| Compound | Space group | Functional | Remark | Energy of mixing from BaS and SrS in the P63/mmc structure [meV/atom] |
|---|---|---|---|---|
| Ba7SrS8 | P-6m2 | DFT-PBEsol | - | 6.352 |
| barium strontium sulfide Ba3Sr5S8 | Amm2 | DFT (LDA) | doubtful: it includes the strain energy of another functional's geometry | 23.89 |